{"formula": "diamond cubic Si", "sg": "Fd-3m", "case": "Pt on Si's site, charge -1, spin 1/2, about C1 symmetry, nucleus: Si with 1 Pt at 2.32 Å and 3 Si at 2.34 to 2.40 Å, 2.32 Å from the atom with the most spin", "xc": "DD-PBE0 on HSE06 geometries", "remark": "not the lowest state that a search found; the ground state is unsure; rough, as it's sensitive to the k-mesh; the isotropic part lacks core polarization", "isotropic ²⁹Si hyperfine coupling a [MHz]": -55.5, "axial ²⁹Si hyperfine coupling b (A∥ = a + 2b) [MHz]": -11.3}